Relaxed structures from a DFT study of W on Hf's site near the interface of amorphous HfO2 on amorphous InGaZn4O7

They can include metastable forms and reference structures, such as a clean host or a free molecule. Learned potentials proposed many of the starting structures, and made any amorphous part.

A periodic cell (Ga11Hf39In11O157WZn44, charge +2), relaxed in r2SCAN:
263
Lattice="11 0 0 0 11 0 0 0 26.5684" pbc="T T T"
O 3.065 6.436 0.51
O 0.085 7.12 0.602
In 1.464 2.603 0.884
O 6.785 8.998 0.91
O 9.754 9.498 0.97
Zn 0.113 10.871 1.076
Zn 7.371 7.165 1.178
Zn 2.871 8.38 1.228
O 1.906 10.034 1.156
O 6.193 5.612 1.269
O 1.352 4.577 1.44
O 5.2 0.014 1.536
Zn 5.92 1.839 1.471
In 7.997 10.538 1.604
Zn 4.408 5.993 1.905
O 10.841 1.627 2.043
Zn 3.323 0.085 2.08
Zn 10.215 7.903 2.228
O 7.778 1.464 2.357
O 2.612 1.868 2.485
O 5.35 3.333 2.549
Zn 5.536 9.194 2.489
O 8.878 4.159 2.679
Zn 6.905 4.417 2.683
O 4.207 7.858 2.723
Ga 9.276 2.396 2.8
O 8.445 7.286 2.819
Zn 1.462 5.235 3.207
O 3.447 5.495 3.598
O 7.043 9.966 3.582
Zn 0.975 1.877 3.736
In 3.711 3.258 3.735
O 0.1 6.534 3.685
O 10.281 9.197 3.947
O 3.968 10.577 3.956
In 9.024 5.723 4.143
Zn 5.767 0.253 4.356
O 1.7 3.579 4.423
Ga 3.687 7.178 4.44
O 9.951 1.902 4.526
Zn 8.209 8.706 4.456
O 7.054 4.914 4.61
O 2.201 8.376 4.583
Zn 10.13 10.967 4.711
Ga 0.416 7.97 4.809
O 5.008 2.084 5.007
O 1.276 0.33 5.094
Ga 2.743 10.067 5.167
Zn 6.338 3.392 5.465
O 5.042 7.451 5.639
O 8.241 7.221 5.689
Zn 0.992 4.687 5.926
O 10.001 4.963 5.879
Zn 9.532 3.07 6.114
Zn 6.489 6.181 6.072
O 8.874 10.451 6.1
O 2.248 6.068 6.391
O 5.993 10.87 6.366
O 0.056 7.965 6.601
Zn 4.653 1.315 6.741
Ga 1.172 1.352 6.656
O 7.738 2.455 6.735
Zn 5.343 9.013 6.747
Ga 7.656 0.541 6.935
O 0.422 2.983 6.935
O 5.342 4.556 6.873
O 3.314 9.568 6.884
In 9.434 6.579 7.327
Zn 10.133 9.588 7.332
O 2.844 1.177 7.429
Zn 3.678 5.304 7.419
Zn 1.927 7.617 7.599
O 0.153 0.25 7.736
O 7.608 5.554 8.007
In 6.59 3.684 8.405
O 6.317 8.361 8.367
O 5.25 2.051 8.457
Ga 2.662 10.473 8.476
Zn 0.627 3.899 8.706
O 10.674 5.587 8.73
O 9.36 8.412 8.734
O 7.705 0.292 8.752
O 3.53 6.909 8.843
O 2.589 4.147 8.902
O 1.524 9.055 8.89
Zn 3.325 2.366 9.157
Ga 0.252 0.921 9.457
Zn 4.607 8.393 9.467
Zn 5.74 0.604 9.619
In 6.697 6.5 9.625
O 4.206 10.286 9.611
O 10.666 2.592 9.807
In 7.67 9.368 9.801
O 2.048 0.796 9.867
O 5.359 4.904 10.083
In 10.899 8.917 10.227
Zn 8.27 1.358 10.412
O 7.368 3.123 10.414
In 3.313 5.513 10.392
O 10.142 10.861 10.415
Ga 10.256 5.932 10.455
O 8.409 6.132 10.872
O 6.015 8.054 10.905
O 4.138 2.078 10.968
O 6.886 0.002 11.098
O 0.527 7.127 11.055
Zn 5.59 3.351 11.37
In 3.388 0.039 11.529
O 8.904 8.855 11.487
Zn 8.385 4.297 11.632
Zn 10.694 2.661 11.743
O 10.404 4.579 11.711
O 1.67 9.816 11.915
O 2.35 4.588 12.087
O 3.739 6.907 12.087
Zn 2.05 7.94 12.113
O 9.088 1.557 12.27
Zn 2.826 2.745 12.333
Zn 9.425 10.586 12.256
Zn 8.303 7.36 12.541
Ga 5.186 7.984 12.645
O 4.702 9.836 12.724
Zn 0.624 5.391 13.024
Zn 6.472 10.734 12.951
O 0.974 2.18 13.086
O 5.021 3.941 13.216
O 3.558 1.262 13.429
Zn 3.595 5.347 13.445
O 6.565 6.943 13.42
O 8.146 4.034 13.545
Zn 1.084 10.511 13.627
O 1.429 7.071 13.726
O 6.512 1.566 13.809
Ga 8.257 2.201 13.844
O 9.567 6.57 13.837
O 10.214 9.826 13.855
Zn 6.45 4.985 14.044
O 7.204 9.536 14.313
Zn 10.746 7.99 14.36
O 0.072 4.173 14.562
Hf 4.821 2.175 14.717
O 4.588 8.094 14.671
Zn 4.199 10.124 14.702
O 2.303 9.585 14.862
W 1.001 2.496 14.982
O 9.31 1.352 15.068
O 1.091 0.685 15.215
Hf 9.347 5.175 15.298
O 3.156 5.64 15.297
O 2.668 3.02 15.423
Hf 2.618 7.583 15.399
Hf 8.808 10.243 15.416
Hf 6.588 7.759 15.529
O 7.345 5.822 15.625
O 4.839 0.552 15.944
O 5.269 3.729 15.984
O 0.701 7.779 16.136
O 8.529 8.264 16.146
O 8.32 3.663 16.18
O 0.084 2.588 16.544
O 10.393 9.898 16.584
O 7.677 0.398 16.674
Hf 1.411 10.107 16.819
O 5.327 6.472 16.935
O 5.945 9.01 17.023
Hf 3.617 4.669 17.053
O 9.832 5.906 17.069
O 2.993 8.69 17.116
Hf 8.926 2.046 17.22
Hf 6.762 4.658 17.393
Hf 10.183 7.916 17.518
Hf 5.91 0.005 17.686
O 1.946 0.65 17.861
Hf 4.527 7.882 18.173
O 2.996 6.196 18.287
O 10.146 0.843 18.377
O 7.429 2.884 18.383
O 2.465 3.511 18.377
Hf 0.858 2.157 18.533
O 5.04 4.316 18.454
O 10.178 3.416 18.567
O 0.639 9.17 18.576
O 7.689 5.878 18.733
O 4.709 9.849 18.94
O 5.041 1.447 19.045
O 8.859 8.675 18.97
O 7.379 0.286 19.155
O 0.114 6.693 19.155
Hf 9.533 5.146 19.289
Hf 9.19 10.633 19.702
Hf 4.171 3.145 19.88
O 5.631 7.442 19.85
Hf 1.777 5.815 20.013
Hf 7.647 7.721 20.333
Hf 7.221 2.113 20.435
Hf 4.414 0.014 20.529
O 0.758 2.027 20.522
Hf 1.108 8.958 20.451
O 2.729 7.587 20.577
O 8.582 3.808 20.683
O 2.423 10.409 20.675
O 10.981 4.753 20.82
O 9.008 1.275 20.901
O 3.039 4.505 20.862
O 5.784 3.499 21.009
O 9.004 6.491 20.957
O 10.798 10.381 21.052
O 3.417 1.694 21.179
O 8.201 9.527 21.332
O 6.148 0.611 21.448
Hf 10.153 2.846 21.544
Hf 4.651 7.493 21.686
O 4.794 9.543 21.865
Hf 1.681 0.848 21.994
O 0.003 7.997 22.058
O 6.651 7.791 22.25
O 1.512 6.01 22.276
O 4.877 5.643 22.402
Hf 10.207 5.955 22.495
O 7.496 2.532 22.715
Hf 6.615 10.094 22.725
O 1.672 3.124 22.911
Hf 6.428 4.192 22.948
Hf 2.984 4.592 22.946
O 10.85 1.205 22.954
Hf 10.013 9.969 22.985
O 1.453 9.803 23.099
O 10.223 4.022 23.232
O 8.073 5.6 23.296
O 3.608 7.796 23.418
Hf 1.571 7.735 23.481
O 8.329 10.961 23.542
O 4.61 3.42 23.65
O 8.994 8.324 23.842
O 2.406 0.965 23.917
O 5.739 0.58 24.268
Hf 7.311 7.226 24.263
Hf 0.527 2.48 24.549
O 10.996 6.713 24.496
O 6.212 8.972 24.515
Hf 7.696 1.571 24.644
O 2.553 5.74 24.642
Hf 4.061 1.933 24.937
O 10.755 9.84 24.922
O 7.242 3.692 24.97
Zn 9.154 4.13 24.973
O 9.527 2.117 25.083
O 5.711 6.113 25.055
Hf 1.872 10.433 25.217
Hf 4.014 7.16 25.33
O 2.017 8.359 25.384
O 2.416 3.006 25.616
O 0.012 4.142 25.746
Hf 10.01 8.154 25.751
O 3.712 0.09 25.868
O 8.336 7.065 26.024
O 0.824 0.983 26.104
Hf 5.61 10.243 26.062
O 7.33 0.431 26.333
Zn 5.989 4.445 26.265
Hf 1.202 5.688 26.302
O 5.211 2.639 26.387
O 4.431 8.627 26.552

A periodic cell (Ga11Hf39In11O157WZn44, charge +2), relaxed in r2SCAN:
263
Lattice="11 0 0 0 11 0 0 0 26.5684" pbc="T T T"
O 4.378 8.608 0.111
O 2.936 6.472 0.639
O 10.948 7.129 0.562
In 1.532 2.529 0.814
O 6.753 8.974 0.936
O 9.708 9.507 0.905
Zn 0.137 10.812 1.044
Zn 7.326 7.12 1.126
O 6.167 5.556 1.314
Zn 5.904 1.804 1.437
O 1.304 4.477 1.444
Zn 2.848 8.37 1.43
O 1.856 9.976 1.418
O 5.183 10.986 1.538
In 7.974 10.517 1.6
O 10.878 1.598 1.994
Zn 4.413 6.015 1.953
Zn 3.324 0.056 2.115
Zn 10.162 7.937 2.187
O 7.804 1.45 2.309
O 2.649 1.863 2.449
Zn 5.524 9.156 2.536
O 5.424 3.239 2.608
O 8.911 4.136 2.647
Ga 9.311 2.372 2.741
Zn 6.939 4.375 2.684
O 8.419 7.256 2.792
O 4.226 7.803 2.851
Zn 1.475 5.166 3.198
O 3.453 5.414 3.595
O 7.042 9.96 3.604
Zn 0.99 1.838 3.679
In 3.746 3.21 3.735
O 0.115 6.491 3.652
O 10.248 9.159 3.925
O 3.996 10.57 3.982
In 9.06 5.697 4.108
Zn 5.782 0.248 4.39
O 1.725 3.511 4.429
Zn 8.196 8.653 4.419
O 9.955 1.878 4.488
O 2.182 8.346 4.534
O 7.114 4.876 4.616
Ga 3.621 7.051 4.569
Zn 10.126 10.943 4.681
Ga 0.403 7.941 4.766
O 1.268 0.292 5.045
O 5.038 2.059 5.046
Ga 2.73 10.025 5.124
Zn 6.394 3.353 5.457
O 8.278 7.193 5.681
O 5.051 7.376 5.695
Zn 1.034 4.666 5.89
O 10.048 4.944 5.861
Zn 9.555 3.048 6.081
Zn 6.54 6.14 6.07
O 8.916 10.435 6.115
O 2.367 6.084 6.22
O 6 10.841 6.414
Ga 1.2 1.336 6.596
O 0.108 7.928 6.581
Zn 5.379 8.971 6.723
Zn 4.694 1.334 6.792
O 7.764 2.423 6.751
O 3.259 9.45 6.844
Ga 7.686 0.512 6.932
O 0.44 2.952 6.913
O 5.406 4.5 6.868
Zn 3.721 5.251 7.33
In 9.476 6.543 7.314
Zn 10.173 9.544 7.323
O 2.869 1.107 7.351
Zn 2.028 7.668 7.496
O 0.241 0.19 7.709
O 7.657 5.529 8.03
In 6.599 3.669 8.444
O 6.388 8.346 8.365
Ga 2.629 10.449 8.38
O 5.217 2.038 8.565
Zn 0.712 3.866 8.682
O 2.679 4.108 8.748
O 10.733 5.55 8.71
O 3.6 6.909 8.724
O 9.415 8.38 8.747
O 7.719 0.273 8.751
O 1.57 9.008 8.931
Zn 3.334 2.349 9.24
Ga 0.237 0.915 9.41
Zn 4.655 8.384 9.412
O 4.206 10.266 9.513
Zn 5.789 0.516 9.583
In 6.744 6.508 9.635
O 2.058 0.808 9.785
O 10.716 2.595 9.796
In 7.74 9.346 9.81
O 5.436 4.881 10.086
In 3.411 5.549 10.269
In 10.938 8.899 10.263
Zn 8.273 1.337 10.417
Ga 10.285 5.865 10.425
O 10.129 10.854 10.373
O 7.339 3.077 10.45
O 8.445 6.121 10.884
O 6 8.089 10.905
O 0.497 7.075 11.125
O 6.914 10.95 11.089
O 4.06 1.965 11.226
In 3.289 10.934 11.357
Zn 5.548 3.317 11.458
O 8.971 8.841 11.519
Zn 8.403 4.255 11.599
O 10.409 4.526 11.724
O 2.441 4.59 11.737
Zn 10.775 2.615 11.755
O 1.584 9.835 11.905
O 3.751 6.955 12.095
Zn 2.108 7.994 12.053
O 9.098 1.57 12.255
Zn 2.643 2.786 12.347
Zn 9.455 10.601 12.251
Zn 8.389 7.33 12.556
Ga 5.161 8.071 12.65
O 4.603 10.005 12.747
Zn 0.558 5.617 12.919
Zn 6.434 10.801 12.938
O 0.98 1.823 13.026
O 5.036 4.08 13.267
O 6.617 7.096 13.418
O 8.132 4.091 13.526
Zn 3.366 5.272 13.467
O 6.45 1.678 13.628
Zn 1.025 10.861 13.646
O 1.46 7.259 13.705
Ga 8.227 2.246 13.772
Zn 6.461 5.171 13.921
O 9.72 6.489 13.853
O 10.236 9.938 13.894
O 1.585 4.33 14.006
O 3.11 2.223 14.264
Zn 10.747 8.092 14.347
O 7.157 9.641 14.334
O 4.587 8.237 14.644
Hf 4.956 2.404 14.816
Zn 4.211 10.227 14.818
O 2.24 9.915 14.896
W 1.204 2.79 14.987
O 9.067 1.36 15.108
O 10.542 3.516 15.205
Hf 2.608 7.753 15.342
Hf 9.225 5.158 15.351
Hf 8.779 10.289 15.431
O 3.179 5.842 15.459
O 0.88 1.072 15.576
O 7.282 5.893 15.604
Hf 6.58 7.857 15.552
O 4.91 0.683 15.944
O 5.075 3.853 16.114
O 0.705 7.878 16.111
O 8.528 8.286 16.105
O 8.031 3.709 16.184
O 2 3.347 16.557
O 10.352 9.957 16.64
O 7.659 0.337 16.776
Hf 1.368 10.284 16.869
O 5.369 6.558 17.027
O 5.901 9.107 17.023
O 9.806 5.971 17.05
O 2.991 8.837 17.072
Hf 8.778 2.091 17.152
Hf 3.436 4.826 17.215
Hf 6.624 4.741 17.425
Hf 10.224 7.951 17.508
Hf 5.878 0.079 17.745
O 1.947 0.776 18.002
O 10.25 3.51 18.064
Hf 4.493 7.971 18.19
O 10.125 1.004 18.311
O 7.288 2.79 18.329
O 2.996 6.373 18.422
O 4.918 4.346 18.547
Hf 0.845 2.303 18.568
O 0.628 9.22 18.581
O 7.705 5.844 18.724
O 8.869 8.653 18.941
O 2.285 3.885 19.043
O 4.672 9.918 18.976
O 7.344 0.188 19.207
O 5.065 1.525 19.199
Hf 9.576 5.123 19.2
O 0.166 6.68 19.183
Hf 9.251 10.633 19.616
O 5.631 7.468 19.841
Hf 4.16 3.262 20.089
Hf 1.758 5.68 20.151
Hf 7.671 7.724 20.316
Hf 7.178 2.02 20.363
O 8.629 3.67 20.398
O 0.59 2.017 20.501
Hf 1.11 8.895 20.454
Hf 4.356 0.03 20.589
O 2.392 10.407 20.638
O 10.931 4.661 20.763
O 2.649 7.556 20.784
O 8.953 1.168 20.866
O 8.94 6.403 20.963
O 10.817 10.375 21.019
O 5.859 3.452 21.106
O 3.308 1.737 21.162
O 3.431 4.876 21.235
O 8.317 9.535 21.301
O 6.103 0.601 21.52
Hf 9.97 2.789 21.604
Hf 4.689 7.408 21.699
Hf 1.569 0.82 21.918
O 4.718 9.469 21.878
O 10.952 7.944 22.023
O 6.706 7.994 22.183
O 1.355 5.858 22.366
Hf 10.143 5.944 22.544
O 5.709 5.891 22.612
O 7.823 2.574 22.67
Hf 6.596 10.053 22.724
O 1.586 3.051 22.865
Hf 9.929 9.877 22.889
O 10.791 1.131 22.991
Hf 6.479 4.086 22.996
O 1.45 9.723 22.999
O 10.239 3.969 23.245
Hf 2.799 4.502 23.175
O 3.596 7.391 23.394
Hf 1.557 7.674 23.427
O 8.229 5.499 23.482
O 4.561 3.461 23.616
O 8.286 10.897 23.563
O 2.498 0.874 23.758
O 8.876 8.247 23.768
Hf 7.099 7.109 24.127
O 5.707 0.615 24.271
Hf 0.408 2.48 24.546
O 10.955 6.747 24.484
O 6.091 8.935 24.511
Hf 7.715 1.499 24.664
O 2.429 5.688 24.809
O 10.725 9.752 24.822
Hf 4.068 1.854 24.874
Zn 9.058 4.176 24.947
O 7.119 3.566 24.984
Hf 1.824 10.42 25.024
O 9.48 2.117 25.18
O 5.594 6.117 25.244
O 2.107 8.408 25.265
O 2.339 2.967 25.454
Hf 3.895 7.148 25.464
O 10.92 4.149 25.748
Hf 9.851 8.126 25.669
O 3.639 0.044 25.844
O 8.176 7.045 25.927
O 0.822 0.925 26.037
Hf 5.544 10.185 26.096
O 7.273 0.395 26.329
Zn 5.871 4.405 26.289
O 5.034 2.631 26.425
Hf 1.075 5.664 26.391

A periodic cell (Ga11Hf39In11O157WZn44, charge +2), relaxed in HSE06:
263
Lattice="11 0 0 0 11 0 0 0 26.5684" pbc="T T T"
O 4.387 8.61 0.073
O 10.951 7.125 0.541
O 2.945 6.473 0.606
In 1.526 2.519 0.835
O 6.767 8.981 0.899
O 9.715 9.508 0.89
Zn 0.158 10.807 1.044
Zn 7.335 7.115 1.104
O 6.163 5.558 1.303
Zn 5.893 1.802 1.428
O 1.316 4.478 1.44
Zn 2.853 8.385 1.363
O 1.86 9.979 1.473
O 5.162 10.984 1.518
In 7.983 10.52 1.559
Zn 4.404 6.022 1.93
O 10.89 1.602 1.996
Zn 3.32 0.063 2.173
Zn 10.181 7.929 2.183
O 7.823 1.44 2.276
O 2.643 1.876 2.47
Zn 5.546 9.176 2.491
O 5.401 3.244 2.593
Ga 9.317 2.365 2.732
O 8.901 4.124 2.662
Zn 6.923 4.376 2.682
O 8.436 7.239 2.773
O 4.235 7.834 2.802
Zn 1.478 5.175 3.198
O 3.457 5.456 3.606
O 7.06 9.959 3.57
Zn 0.993 1.856 3.712
In 3.743 3.228 3.736
O 0.12 6.501 3.66
O 10.271 9.158 3.928
O 3.994 10.566 4.023
In 9.057 5.688 4.102
Zn 5.79 0.229 4.393
O 1.739 3.539 4.43
Zn 8.214 8.635 4.375
O 9.971 1.876 4.473
Ga 3.68 7.121 4.498
O 7.101 4.876 4.607
O 2.205 8.34 4.61
Zn 10.142 10.939 4.697
Ga 0.414 7.937 4.782
O 5.022 2.08 5.038
O 1.286 0.306 5.102
Ga 2.74 10.031 5.185
Zn 6.37 3.372 5.478
O 8.276 7.184 5.66
O 5.056 7.413 5.667
O 10.04 4.938 5.845
Zn 1.036 4.655 5.925
Zn 6.521 6.153 6.037
Zn 9.569 3.042 6.07
O 8.94 10.469 6.135
O 2.31 6.041 6.379
O 6.028 10.857 6.393
O 0.073 7.932 6.584
Ga 1.202 1.322 6.665
O 7.775 2.431 6.746
Zn 5.37 8.992 6.745
Zn 4.683 1.31 6.767
Ga 7.697 0.524 6.947
O 0.446 2.948 6.94
O 5.393 4.541 6.896
O 3.305 9.517 6.9
In 9.472 6.538 7.288
Zn 10.172 9.558 7.347
O 2.874 1.141 7.426
Zn 3.718 5.287 7.465
Zn 1.972 7.608 7.584
O 0.228 0.208 7.772
O 7.678 5.512 8.02
In 6.626 3.659 8.405
O 6.365 8.342 8.358
O 5.279 2.033 8.501
Ga 2.67 10.443 8.481
Zn 0.672 3.863 8.718
O 10.699 5.552 8.709
O 7.737 0.256 8.76
O 9.404 8.379 8.759
O 2.632 4.134 8.92
O 3.554 6.883 8.877
O 1.547 9.011 8.931
Zn 3.356 2.346 9.181
Zn 4.654 8.37 9.449
Ga 0.298 0.898 9.484
Zn 5.81 0.522 9.566
In 6.741 6.469 9.59
O 4.242 10.267 9.59
In 7.722 9.333 9.809
O 2.098 0.765 9.858
O 10.762 2.571 9.872
O 5.393 4.9 10.062
In 10.923 8.896 10.256
Zn 8.298 1.348 10.441
O 7.391 3.105 10.408
In 3.354 5.493 10.43
Ga 10.249 5.893 10.412
O 10.172 10.849 10.43
O 8.43 6.109 10.876
O 6.085 8.007 10.861
O 4.086 2.127 11.042
O 0.502 7.084 11.105
O 6.948 10.979 11.101
Zn 5.598 3.353 11.357
In 3.426 0.03 11.502
O 8.96 8.843 11.503
Zn 8.425 4.257 11.619
O 10.429 4.559 11.721
Zn 10.782 2.639 11.825
O 1.693 9.865 11.936
O 2.313 4.644 12.085
O 3.761 6.912 12.1
Zn 2.143 8.027 12.09
O 9.12 1.593 12.313
Zn 9.423 10.594 12.257
Zn 2.763 2.721 12.363
Zn 8.346 7.343 12.537
Ga 5.217 7.989 12.566
O 4.748 9.785 12.613
Zn 0.584 5.698 12.83
Zn 6.435 10.786 12.952
O 1.034 1.917 13.142
O 5.1 4.025 13.184
O 6.579 7.048 13.429
O 3.708 1.028 13.455
O 8.176 4.096 13.547
Zn 3.52 5.274 13.555
Zn 1.083 10.829 13.588
O 1.448 7.244 13.717
O 6.545 1.632 13.781
O 9.677 6.584 13.834
Ga 8.282 2.262 13.864
O 10.254 9.995 13.899
Zn 6.475 5.095 13.968
O 7.217 9.61 14.317
O 2.867 3.217 14.429
Zn 10.751 8.131 14.368
Zn 4.087 10.316 14.608
Hf 4.845 2.256 14.673
O 10.922 3.998 14.74
O 4.54 8.266 14.713
W 1.211 2.759 15.034
O 2.151 9.89 14.96
O 9.238 1.468 15.199
Hf 9.236 5.238 15.321
O 3.075 5.801 15.404
Hf 2.61 7.767 15.376
Hf 8.8 10.312 15.436
Hf 6.558 7.887 15.528
O 7.288 5.912 15.602
O 0.898 1.152 15.673
O 4.804 0.711 16.001
O 5.064 3.797 16.02
O 0.692 7.894 16.134
O 8.536 8.324 16.108
O 8.16 3.734 16.186
O 7.579 0.394 16.64
O 1.804 3.393 16.674
O 10.356 9.981 16.656
Hf 1.371 10.243 16.944
O 9.813 5.992 17.038
O 5.32 6.537 16.978
O 5.916 9.088 17.041
O 2.958 8.811 17.134
Hf 8.726 2.073 17.219
Hf 3.427 4.777 17.161
Hf 6.605 4.711 17.364
Hf 10.202 7.96 17.513
Hf 5.84 0.083 17.693
O 1.933 0.78 18.022
O 10.234 3.504 18.022
Hf 4.501 7.948 18.179
O 10.117 1.013 18.326
O 7.228 2.854 18.306
O 2.984 6.323 18.36
O 4.894 4.316 18.49
Hf 0.831 2.318 18.561
O 0.582 9.225 18.625
O 7.689 5.822 18.676
O 8.842 8.668 18.935
O 4.685 9.915 18.965
O 7.406 0.281 19.088
O 2.288 3.864 19.073
O 5.068 1.52 19.195
Hf 9.553 5.118 19.169
O 0.154 6.666 19.164
Hf 9.255 10.634 19.626
O 5.629 7.454 19.829
Hf 4.155 3.267 20.066
Hf 1.759 5.685 20.101
Hf 7.165 2.031 20.338
Hf 7.662 7.725 20.301
O 8.629 3.644 20.356
O 0.575 2.036 20.51
Hf 1.122 8.908 20.487
Hf 4.357 0.033 20.567
O 2.39 10.426 20.625
O 10.909 4.668 20.746
O 2.668 7.561 20.705
O 8.928 1.157 20.877
O 8.934 6.398 20.921
O 10.818 10.39 21.031
O 3.313 1.743 21.147
O 5.853 3.459 21.09
O 3.44 4.903 21.199
O 8.304 9.54 21.281
O 6.12 0.582 21.47
Hf 9.945 2.776 21.601
Hf 4.682 7.422 21.685
Hf 1.57 0.843 21.896
O 4.716 9.476 21.866
O 10.938 7.959 22.026
O 6.701 7.999 22.161
O 1.352 5.888 22.325
Hf 10.154 5.924 22.486
O 7.816 2.591 22.649
O 5.697 5.905 22.604
Hf 6.592 10.057 22.71
O 1.618 3.093 22.893
Hf 9.913 9.893 22.885
O 10.804 1.146 22.985
Hf 6.474 4.102 22.973
O 1.487 9.712 22.968
Hf 2.819 4.553 23.133
O 10.244 3.972 23.222
O 8.229 5.517 23.435
O 3.562 7.366 23.36
Hf 1.523 7.675 23.442
O 8.277 10.916 23.544
O 4.556 3.484 23.611
O 2.477 0.903 23.744
O 8.845 8.293 23.779
Hf 7.103 7.116 24.108
O 5.708 0.623 24.244
Hf 0.427 2.484 24.545
O 10.932 6.744 24.464
O 6.074 8.935 24.483
Hf 7.708 1.516 24.648
O 2.412 5.695 24.791
O 10.749 9.725 24.785
Hf 4.058 1.873 24.863
Zn 9.069 4.183 24.912
O 7.128 3.586 24.952
Hf 1.831 10.431 24.985
O 9.48 2.127 25.147
O 5.593 6.128 25.224
O 2.116 8.42 25.255
Hf 3.893 7.152 25.43
O 2.344 2.944 25.508
O 10.927 4.146 25.735
Hf 9.846 8.122 25.656
O 3.643 0.042 25.797
O 8.185 7.025 25.904
O 0.822 0.909 26.024
Hf 5.544 10.193 26.068
O 7.269 0.398 26.304
Zn 5.882 4.414 26.266
O 5.066 2.625 26.393
Hf 1.077 5.651 26.385
